| crystal | system | theory | remark | initial-state O 1s binding-energy shift (relative to its element's mean in the defect-free film) [eV] | initial-state O 1s binding-energy shift (relative to the same atom without the defect) [eV] |
|---|---|---|---|---|---|
| amorphous In-Ga mixed oxide with a molar In-to-Ga ratio of 1:5 | O atom (bonded to 3 Ga; to 2 Ga without the defect; 3.92 Å from the defect) at interstitial H (charge -1; as a hydroxyl; nearest metals Ga at 2.2 Å, Ga at 2.3 Å, Ga at 2.3 Å, Ga at 2.6 Å and Ga at 2.7 Å) | r2SCAN | not checked against measurements; a learned potential made the glass; metals trap two of the electrons, and in HSE06 such forms are almost never as stable as charge +1; includes a lasting rearrangement of the glass; without the cell's charged background, about 0.2 eV higher per unit of positive charge; with the core hole its sign may differ | 0.24 | 1.03 |